Simulation summary

InGaZnO4 (amorphous, quench rate = 3 K/ps), O atom (bonded to 1 In, 1 Ga and 1 Zn at 1.85 to 2.10 Å), no defects, quench #6 / HSE06 on r2SCAN geometries (remark: such values missed their lab check; a learned potential made the glass) / quadrupole coupling C_Q of ¹⁷O 5.27 MHz
alpha-aluminum(III) oxide, point defect Os_{Al}, charge +2, spin 3/2, about C3 symmetry, nucleus: Al with 6 O at 1.84 to 1.98 Å, 3.52 Å from the atom with the most spin, mean of 3 alike / HSE06 (remark: the isotropic part lacks core polarization) / isotropic ²⁷Al hyperfine coupling a 1.51 MHz / axial ²⁷Al hyperfine coupling b (A∥ = a + 2b) 0.60 MHz